First-principles data

- Si solute occupying a host-atom site in the Σ5 (210)/[001] symmetric tilt GB of fcc Cu, 0.14 nm² of boundary per Si atom, tensile test along the boundary normal at T = 0 K, in-plane lattice constants held fixed, 30-site bicrystal, shortest in-plane dimension 3.6 Å, boundary separation 12 Å: DFT-r2SCAN (remark: not checked against measurements; too small to tell from the scatter between runs) change in the ideal tensile strength from the clean boundary's -9.4 %